Simulation summary

crystal & symmetry & method & result \\
\hline
Nb2NiSe6 & C2/m & r²SCAN+rVV10 & nickel 3d occupation number per atom 8.7; nickel 3d band centre (filled states only, Fermi level at zero) -1.90 eV; niobium 4d occupation number per atom 4.0; selenium 4p occupation number per atom 4.3; selenium 4p band centre (filled states only, Fermi level at zero) -3.19 eV \\
monoclinic Ce$_2$YRu$_2$ & No. 15 & r2SCAN & cerium 5d occupation number per atom 2.6; cerium 5d band centre (filled states only, Fermi level at zero) -2.35 eV; cerium 4f occupation number per atom 1.1; cerium 4f band centre (filled states only, Fermi level at zero) -1.48 eV; yttrium 4d occupation number per atom 1.8; yttrium 4d band centre (filled states only, Fermi level at zero) -1.81 eV \\
Y3RhCu3 & C2/m & r2SCAN & yttrium 4d occupation number per atom 2.1; yttrium 4d band centre (filled states only, Fermi level at zero) -2.11 eV; rhodium 4d occupation number per atom 8.5; rhodium 4d band centre (filled states only, Fermi level at zero) -2.42 eV; copper 3d occupation number per atom 9.7; copper 3d band centre (filled states only, Fermi level at zero) -3.26 eV \\
rhombohedral Ag$_3$CrTi$_3$S$_8$ & No. 166 & r2SCAN & sulfur 3p occupation number per atom 4.7; sulfur 3p band centre (filled states only, Fermi level at zero) -4.02 eV \\
tetragonal FrCmTe$_4$ & No. 125 & r²SCAN+rVV10 & Cm 6d PDOS per atom integrated over occupied states 2.1; Cm 5f PDOS per atom integrated over occupied states 7.1; center of gravity of occupied Cm 5f states relative to the valence band edge E$_v$ -3.78 eV; tellurium 5s occupation number per atom 1.8; barycentre of the filled part of the Te 5s band referenced to the valence band edge E$_v$ -11.26 eV; tellurium 5p occupation number per atom 4.4 \\
hexagonal Zr$_3$Ru$_3$Ge$_2$B & No. 189 & r2SCAN & germanium 4p occupation number per atom 3.0; germanium 4p band centre (filled states only, Fermi level at zero) -3.54 eV; boron 2p occupation number per atom 2.5; boron 2p band centre (filled states only, Fermi level at zero) -4.04 eV \\
monoclinic sodium tetraamidogallate (NaGa(NH$_2$)$_4$) & No. 14 & r²SCAN+rVV10 & hydrogen 1s occupation number per atom 0.4; barycentre of the filled part of the H 1s band referenced to the valence band edge E$_v$ -5.52 eV \\
monoclinic BiCo$_3$O$_8$ & No. 12 & r²SCAN+U & bismuth 6s occupation number per atom 1.2; barycentre of the filled part of the Bi 6s band referenced to the valence band edge E$_v$ -8.96 eV; bismuth 6p occupation number per atom 1.0; barycentre of the filled part of the Bi 6p band referenced to the valence band edge E$_v$ -4.29 eV; cobalt 3d occupation number per atom 7.0; barycentre of the filled part of the Co 3d band referenced to the valence band edge E$_v$ -3.13 eV \\
trigonal SrPtNpO$_6$ & No. 163 & r2SCAN & platinum 5d occupation number per atom 7.5; barycentre of the filled part of the Pt 5d band referenced to the valence band edge E$_v$ -3.94 eV; neptunium 6d occupation number per atom 1.6; barycentre of the filled part of the Np 6d band referenced to the valence band edge E$_v$ -4.27 eV; neptunium 5f occupation number per atom 3.6; barycentre of the filled part of the Np 5f band referenced to the valence band edge E$_v$ -1.70 eV \\
β-nickel(II) sulfide & - & r2SCAN & nickel 3d occupation number per atom 8.7; nickel 3d band centre (filled states only, Fermi level at zero) -2.56 eV; sulfur 3p occupation number per atom 4.6; sulfur 3p band centre (filled states only, Fermi level at zero) -4.84 eV \\
orthorhombic magnesium metastannate (MgSnO$_3$) & No. 62 & r2SCAN & tin 5s occupation number per atom 0.6; barycentre of the filled part of the Sn 5s band referenced to the valence band edge E$_v$ -6.31 eV; tin 5p occupation number per atom 0.9; barycentre of the filled part of the Sn 5p band referenced to the valence band edge E$_v$ -3.64 eV; oxygen 2p occupation number per atom 5.2; barycentre of the filled part of the O 2p band referenced to the valence band edge E$_v$ -1.95 eV \\
orthorhombic BaPd$_5$In$_2$ & No. 71 & r2SCAN & barium 5p occupation number per atom 5.9; barium 5p band centre (filled states only, Fermi level at zero) -13.59 eV; palladium 4d occupation number per atom 9.4; palladium 4d band centre (filled states only, Fermi level at zero) -2.81 eV; indium 5s occupation number per atom 1.3; indium 5s band centre (filled states only, Fermi level at zero) -5.75 eV \\
PdRhTe & P21/m & r2SCAN & tellurium 5p occupation number per atom 3.9; tellurium 5p band centre (filled states only, Fermi level at zero) -5.35 eV \\
rhombohedral IrTe$_2$Br & No. 160 & r²SCAN+rVV10 & iridium 5d occupation number per atom 8.0; barycentre of the filled part of the Ir 5d band referenced to the valence band edge E$_v$ -2.98 eV; tellurium 5s occupation number per atom 1.8; barycentre of the filled part of the Te 5s band referenced to the valence band edge E$_v$ -11.74 eV; tellurium 5p occupation number per atom 3.9; barycentre of the filled part of the Te 5p band referenced to the valence band edge E$_v$ -3.74 eV \\
hexagonal CuGe & No. 194 & r2SCAN & copper 3d occupation number per atom 9.7; copper 3d band centre (filled states only, Fermi level at zero) -3.89 eV; germanium 4s occupation number per atom 1.7; germanium 4s band centre (filled states only, Fermi level at zero) -8.44 eV; germanium 4p occupation number per atom 2.9; germanium 4p band centre (filled states only, Fermi level at zero) -3.52 eV \\
tetragonal CaUPd$_6$ & No. 123 & r2SCAN & uranium 6d occupation number per atom 2.8; uranium 6d band centre (filled states only, Fermi level at zero) -3.41 eV; uranium 5f occupation number per atom 2.8; uranium 5f band centre (filled states only, Fermi level at zero) -1.18 eV; palladium 4d occupation number per atom 9.3; palladium 4d band centre (filled states only, Fermi level at zero) -2.84 eV \\
monoclinic LiEuGdS$_3$ & No. 12 & r2SCAN & sulfur 3p occupation number per atom 4.8; sulfur 3p band centre (filled states only, Fermi level at zero) -3.80 eV \\
monoclinic Sc$_6$GaS$_5$ & No. 12 & r2SCAN & scandium 3d occupation number per atom 1.9; scandium 3d band centre (filled states only, Fermi level at zero) -3.33 eV; gallium 4s occupation number per atom 1.3; gallium 4s band centre (filled states only, Fermi level at zero) -6.64 eV; gallium 4p occupation number per atom 2.7; gallium 4p band centre (filled states only, Fermi level at zero) -1.76 eV \\
triclinic C$_4$H$_4$Br$_2$N$_2$ & No. 2 & r²SCAN+rVV10 & bromine 4p occupation number per atom 5.0; barycentre of the filled part of the Br 4p band referenced to the valence band edge E$_v$ -3.09 eV \\
YCuGa4 & Cmcm & r2SCAN & gallium 4p occupation number per atom 2.1; gallium 4p band centre (filled states only, Fermi level at zero) -3.91 eV \\
rhombohedral TlH$_3$F$_4$ & No. 167 & r2SCAN & fluorine 2p occupation number per atom 5.6; barycentre of the filled part of the F 2p band referenced to the valence band edge E$_v$ -3.33 eV \\
monoclinic YMgZn$_{11}$ & No. 12 & r2SCAN & yttrium 4d occupation number per atom 3.1; yttrium 4d band centre (filled states only, Fermi level at zero) -2.03 eV; zinc 3d occupation number per atom 10; zinc 3d band centre (filled states only, Fermi level at zero) -7.74 eV \\
cubic Mg$_3$AuIn & No. 221 & r2SCAN & gold 5d occupation number per atom 9.8; gold 5d band centre (filled states only, Fermi level at zero) -5.15 eV; indium 5s occupation number per atom 1.7; indium 5s band centre (filled states only, Fermi level at zero) -5.76 eV; indium 5p occupation number per atom 3.5; indium 5p band centre (filled states only, Fermi level at zero) -2.79 eV \\
monoclinic Cs$_2$UNpS$_4$ & No. 10 & r²SCAN+rVV10 & neptunium 5f occupation number per atom 4.1; neptunium 5f band centre (filled states only, Fermi level at zero) -1.38 eV; sulfur 3p occupation number per atom 4.7; sulfur 3p band centre (filled states only, Fermi level at zero) -3.90 eV \\